DFT results

According to r2SCAN, Ti2VS2Se4 [P3m1] has a net magnetic moment of 0.12 μB per atom.

According to PBEsol, Pd12Mn3Sc [P4/mmm, #123] has a net magnetic moment of 0.83 μB per atom.